DFT results

With r2SCAN+rVV10, we obtain for C₁₁H₁₄N₄O₉Zn (P-1) a minimum Zn–O interatomic distance of 1.95 Å.
Calculations on AgSO4 (P-1) with DFT-r2SCAN yield a formation energy relative to the convex hull of 0.0 meV/atom, an E_coh of 3.87 eV/atom and a density of 4.13 g/cc.
Calculations on ScInVCl6 (P-31c) with r2SCAN+U+rVV10 yield a number of electrons in occupied 3p states per Cl atom of 5.5 and an occupied Cl 3p band center relative to the valence band maximum of -3.70 eV.
Calculations on ordered Hf₀.₅Ti₁.₅Rh₃ (P2₁/m) with DFT-r2SCAN yield a DOS(EF) of 0.56 per eV per atom.
Calculations on Zr₃PdN (Cmcm) with DFT-r2SCAN yield a principal EFG component Vzz at the N site of -0.40 ×10²¹ V/m², a (Vxx − Vyy)/Vzz at the N site of 0.89, an abs(CQ) for N of 0.197 MHz and a highest N NQR frequency of 0.191 MHz.
With DFT-r2SCAN, we obtain for CuSnF₆ (P-1) an elastic stiffness C45 of -5.1 GPa, an elastic stiffness C46 of 1.5 GPa and an elastic stiffness C56 of 14.5 GPa.
Calculations on La₈SiBi₅ (I-4) with r2SCAN+rVV10 yield a mean La Bader volume of 26.3 Å³, a mean Si Bader volume of 36.6 Å³ and a mean Bi Bader volume of 43.7 Å³.
Calculations on Cd3UO6 (R-3) with r2SCAN+SOC yield a valence-band spin-splitting energy of 0.00 meV, a k-linear spin-splitting coefficient of the valence band of 0.00 eV Å, a spin-splitting energy ΔE (CB) of 0.00 meV and a spin-splitting coefficient αCB of 0.00 eV Å.
Calculations on BaFe₂In₉ (P6/mmm) with DFT-r2SCAN yield a DOS(EF) of 0.32 per eV per atom.
With r2SCAN+rVV10, we obtain for SrYb₂SbBr₃ (P4/mmm) a mean Sr Bader volume of 18.9 Å³, a mean Yb Bader volume of 18.8 Å³, a mean Sb Bader volume of 48.4 Å³ and a mean Br Bader volume of 41.1 Å³.
With DFT-r2SCAN, we obtain for Cr₄Ni₅Rh₄ (I4/m) a ΔHf of -0.02 eV/atom.
With DFT-r2SCAN, we obtain for V₄CoGaC₂ (P-6m2) a mean V Bader volume of 9.2 Å³, a mean Co Bader volume of 15.5 Å³, a mean Ga Bader volume of 17.3 Å³ and a mean C Bader volume of 10.3 Å³.
With r2SCAN+U, we obtain for CaV₂O₄ (C222₁) an elastic stiffness C44 of 110 GPa, an elastic stiffness C55 of 91.2 GPa and an elastic stiffness C66 of 139 GPa.
With DFT-r2SCAN, we obtain for BaAuZn₂Al (I4mm) a Fermi-level DOS projected onto Ba 5d orbitals (per eV per Ba atom) of 0.96, a Fermi-level DOS projected onto Au 5d orbitals (per eV per Au atom) of 0.069, a Fermi-level DOS projected onto Zn 3d orbitals (per eV per Zn atom) of 0.008 and a Fermi-level DOS projected onto Al 3p orbitals (per eV per Al atom) of 0.84.
Calculations on ZnIn₅ (C2/m) with DFT-r2SCAN yield a ΔHf of 0.06 eV/atom.
With r2SCAN shifted to the HSE06 gap, we obtain for La₂MnScS₆ (P2₁/c) a calculated E_onset − Eg of 0.04 eV, a direct absorption edge (α = 10 μm⁻¹) of 1.77 eV, an optical absorption coefficient for vertical transitions at a wavelength of 589 nm of 8.2 per μm and an ideal PCE at 0.5 μm absorber thickness (direct transitions only) of 25.4 %.